Calculated properties

Q: What does r2SCAN+rVV10 give for Tl2NbCl6 (thallium niobium chloride) (space group I4/mmm)?
A: The Tl 6s orbital occupancy per atom is 2.0, the Tl 6s-band center vs. VBM (occupied states) is -4.97 eV, the Tl 6p orbital occupancy per atom is 0.7, the Nb 4d orbital occupancy per atom is 3.5, the Cl 3p orbital occupancy per atom is 5.4 and the Cl 3p-band center vs. VBM (occupied states) is -3.99 eV.

Q: What does r2SCAN+rVV10 give for AgTe2S (space group Cm)?
A: The ρλ along the worst axis is 121 ×10⁻¹⁶ Ω m².

Q: What does r2SCAN + SOC give for olivine-type sodium tetrafluoroberyllate?
A: The valence-band spin splitting Δv is 0.00 meV, the valence-band linear Rashba/Dresselhaus spin-splitting coefficient is 0.00 eV Å, the conduction band spin-splitting energy is 0.00 meV and the conduction-band spin-splitting coefficient α is 0.00 eV Å.

Task: estimate the r2SCAN+rVV10 result for C2H2CdIN3S (space group Pbcn).
Answer: EFG tensor eigenvalue Vzz for Cd -8.32 ×10²¹ V/m², η of the EFG at Cd 0.57, EFG tensor eigenvalue Vzz for S 21.4 ×10²¹ V/m², η of the EFG at S 0.59, magnitude of the S quadrupole coupling constant 35.8 MHz and highest ν_NQR(S) 18.9 MHz

Q: What does r2SCAN give for FeGe3 (space group P-1)?
A: The net spin moment is 0.00 μB/atom.

Q: What does r2SCAN give for Hf4AlAs (hafnium aluminum arsenide) (space group I422)?
A: The single-crystal elastic constant C11 is 228 GPa, the single-crystal elastic constant C12 is 89.6 GPa, the single-crystal elastic constant C13 is 78.9 GPa, the single-crystal elastic constant C33 is 262 GPa, the single-crystal elastic constant C44 is 105 GPa and the single-crystal elastic constant C66 is 84.1 GPa.

Q: What does r2SCAN give for ruthenium trioxide (RuO3) (space group P6_322)?
A: The Drude plasma frequency is 2.43 eV, the rms Fermi velocity ⟨v_F²⟩^(1/2) is 2.75 ×10⁵ m/s, the interconnect figure of merit ρλ is 24.3 ×10⁻¹⁶ Ω m², the minimum unscreened plasma frequency is 1.96 eV, the max. plasma freq. is 3.17 eV and the electrical resistivity times electron mean free path (ρ·λ) for transport along the best axis is 15.2 ×10⁻¹⁶ Ω m².

Q: What does r2SCAN give for the Mn-Rh-In compound MnRh3In2 (space group Cmmm)?
A: The ρλ along the worst axis is 25.8 ×10⁻¹⁶ Ω m² and the spin polarisation of the current is 16 %.